Calculated properties

Task: estimate the r2SCAN result for aragonite-type NdBO3 (T = 300 K).
Answer: κ_lat (a axis) 3.9 W m⁻¹ K⁻¹, κ_lat (b axis) 3.8 W m⁻¹ K⁻¹ and κ_lat (c axis) 3.9 W m⁻¹ K⁻¹

Task: estimate the r2SCAN result for rhombohedral ZnPdF6 in #148 (T = 600 K).
Answer: lattice contribution to the thermal conductivity 3.4 W m⁻¹ K⁻¹, isotopically pure κph 3.4 W m⁻¹ K⁻¹, phonon thermal conductivity for a grain size of 100 nm 2.9 W m⁻¹ K⁻¹, lattice contribution to the thermal diffusivity 1.0 mm²/s, ρc_v 3.24 MJ/(m³ K) and mode-heat-capacity-weighted average anharmonic linewidth as a percentage of frequency 6.2

Q: What does r2SCAN give for rhombohedral MgSc2SnO6 in #146 (T = 600 K)?
A: The lattice contribution to the thermal conductivity is 5.1 W m⁻¹ K⁻¹, the isotopically pure κph is 5.1 W m⁻¹ K⁻¹, the phonon thermal conductivity for a grain size of 100 nm is 3.6 W m⁻¹ K⁻¹, the lattice contribution to the thermal diffusivity is 1.5 mm²/s, the ρc_v is 3.34 MJ/(m³ K) and the mode-heat-capacity-weighted average anharmonic linewidth as a percentage of frequency is 3.2.

Q: What does r2SCAN give for hexagonal ZnO in #186 (T = 300 K)?
A: The lattice contribution to the thermal conductivity is 37 W m⁻¹ K⁻¹, the isotopically pure κph is 41 W m⁻¹ K⁻¹, the phonon thermal conductivity for a grain size of 100 nm is 18 W m⁻¹ K⁻¹, the lattice contribution to the thermal diffusivity is 13 mm²/s, the ρc_v is 2.81 MJ/(m³ K) and the mode-heat-capacity-weighted average anharmonic linewidth as a percentage of frequency is 0.74.
Measurements on ZnO (wurtzite, P63mc) find a thermal conductivity of 0.54 W/(cm K) (300 K).